Within WC, As replacing Se in a sheet of In2 S1 Se1 (substituted fraction x = 1/8) (remark: doubtful: it includes the strain energy of another functional's geometry) is found to have a substitution energy of 1.87 eV.
Within SCAN, Sb replacing Si in hexagonal Ge3 N8 Si3 (P-6, No. 174) (substituted fraction x = 1/6) (remark: doubtful: it includes the strain energy of another functional's geometry) is found to have a substitution energy of 6.76 eV.
Within PET-OMat-S+D3(BJ) (machine-learned potential), Te replacing I in rhombohedral CsICl$_2$ (cesium dichloroiodate) (R-3m, No. 166) (substituted fraction x = 1/8) is found to have a substitution energy of 1.32 eV.
Zn replacing Cu in tetragonal Cu1 Rb1 Te1 (P4/nmm, No. 129) (+1% (001) epitaxial strain, dopant fraction 1/8) was studied in GGA-PBE, where its substitution energy equals 0.20 eV.
Al replacing Ge in trigonal C2 Ge1 Si2 Sn1 (P3m1, No. 156) (substituted fraction x = 1/4) was studied in GGA-PBE (remark: doubtful), where its substitution energy equals 0.29 eV.
Within PBE+D3(BJ), Se replacing Br (next to 2 Hg) in tetragonal Br4 Cd1 Hg1 (P-4m2, No. 115) (+0.75% (001) epitaxial strain, dopant fraction 1/16) is found to have a substitution energy of 1.75 eV.
Within optB88-vdW, Al replacing Ga (site 2 of 2) in hexagonal Ga2 In1 N3 (P6$_3$mc, No. 186) (substituted fraction x = 1/12) (remark: doubtful: it includes the strain energy of another functional's geometry) is found to have a substitution energy of -2.10 eV.
Within MS2, P replacing O (next to 3 Mg and 3 Zn) in rhombohedral Mg1 O2 Zn1 (R-3m, No. 166) (substituted fraction x = 1/16) (remark: doubtful: it includes the strain energy of another functional's geometry) is found to have a substitution energy of 7.32 eV.